DFT results

- Ba₂AgInTe₄ (I4̄2m), neutral V(Ag) center, Ag-rich: r2SCAN+rVV10 formation enthalpy 0.94 eV
- PbZr₂O₂ (I4/mmm), neutral V(O) center, O-rich: r²SCAN formation enthalpy 5.35 eV
- Zr(BH₄)₂F₂ (Fmm2), neutral V(B) center, B-rich: r2SCAN+rVV10 formation enthalpy 1.77 eV
- Ge4Si4B9As8N9 (P3m1), neutral N vacancy, N-rich: r²SCAN formation enthalpy 7.42 eV
- CaZn₂As₂ (P3̄m1), neutral V(Ca) center, Ca-rich: r2SCAN+rVV10 formation enthalpy 3.78 eV
- Ta8CoPt7Ga8 (F-43m), neutral Ga vacancy, Ga-rich: r²SCAN formation enthalpy 2.72 eV
- Cu₃Ta₄O₁₂ (R32), neutral V(O) center, O-rich: r²SCAN formation enthalpy 3.09 eV
- Cd₂Al₂Te₅ (C2), neutral V(Cd) center, Cd-rich: r2SCAN+rVV10 formation enthalpy 2.49 eV